Calculated properties

Ba4In2Te3Se5 (space group P1) | PET-OMAD-S (machine-learned potential) (remark: doubtful: the cell and its end members may not have kept one structure) | E_mix (ref. Ba₂InTe₄ and Ba₂InSe₄, both P21/m) 9.580 meV per atom